First-principles data

1. PtRu3 (No. 166), -4.5% uniaxial strain along [1-100], other dimensions held: PBE calculated band gap 0.00 eV
2. SiGeO4 (F-43m): GW (G₀W₀@PBE) calculated band gap 7.84 eV
3. Pb2SnTiO6 (P4/mmm): PBE0 calculated band gap 3.78 eV
4. CoNbSi2 (No. 123): PBE calculated band gap 0.00 eV
5. VNbCP (P-6m2), -2.4% biaxial strain in the (10-10) plane: PBEsol calculated band gap 0.00 eV
6. In2Ga3BSb6 (P3m1): HSE06 calculated band gap 0.00 eV
7. In2N7Sc4Y (No. 160), -3% biaxial strain in the (11-20) plane: PBEsol calculated band gap 0.60 eV
8. layered alpha-lithium aluminum oxide, +1.5% biaxial strain in the (0001) plane, other dimensions held: r2SCAN+D3(BJ) calculated band gap 6.94 eV